{"formula": "Zr3TiO8", "sg": "P-1", "xc": "hybrid DFT (HSE06)", "enthalpy of formation [eV atom⁻¹]": -3.5}
{"formula": "Al48SnGe11O96", "sg": "C2/m", "xc": "DFT (r2SCAN)", "enthalpy of formation [eV atom⁻¹]": -3.0}
{"formula": "RbNa₂CrO₄", "sg": "I4̄2m, No. 121", "xc": "r2SCAN+U", "enthalpy of formation [eV atom⁻¹]": -2.0}
{"formula": "ScRh2Al", "sg": "Fm-3m", "xc": "DFT (r2SCAN)", "enthalpy of formation [eV atom⁻¹]": -1.2}
{"formula": "Hf2Pt3", "sg": "I4/mmm", "xc": "r2SCAN+rVV10", "enthalpy of formation [eV atom⁻¹]": -1.2}
{"formula": "TaVW", "sg": "I4mm, No. 107", "xc": "DFT (r2SCAN)", "enthalpy of formation [eV atom⁻¹]": 0.0}
{"formula": "NbSe2Br2", "sg": "P-1", "xc": "r2SCAN+rVV10", "enthalpy of formation [eV atom⁻¹]": -0.9}
{"formula": "ordered Ga₀.₂₅Al₀.₇₅P", "sg": "P4̄3m, No. 215", "xc": "DFT (r2SCAN)", "enthalpy of formation [eV atom⁻¹]": -0.7}